DFT results

## reaction Rh(acac)3* + H* → Rh(acac)2* + Hacac* on Rh(211), Hacac: acetylacetone (enol), acac: acetylacetonate
rev-vdW-DF2 results
remark: the saddle is only one stage's, and another may be higher; DFT didn't follow the whole path
Rh-O separation at the saddle point for the dissociating bond: 2.15 Å
d(O–H) at the transition state for the incipient bond: 2.71 Å
imaginary frequency of the transition state (magnitude, rigid slab): 1143 cm⁻¹
q$_{Bader}$(ads) at the TS: -0.63 e
ZPE correction to E$_a$,fwd: -0.16 eV